First-principles data

Task: estimate the r²SCAN result for La2Pd3InSi4 (P-4m2, No. 115).
Answer: plasma frequency ωp 4.29 eV, root-mean-square Fermi velocity 6.22 ×10⁵ m/s, resistivity–mean free path product (ρλ) 17.9 ×10⁻¹⁶ Ω m², minimum plasma energy ħω_p 2.30 eV, plasma frequency along the direction where it is highest 5.00 eV and ρλ product along the best axis 13.5 ×10⁻¹⁶ Ω m²

Q: What does r²SCAN give for B2 common salt?
A: The average atomic basin volume of sodium from Bader analysis is 9.6 Å³ and the average atomic basin volume of chlorine from Bader analysis is 31.8 Å³.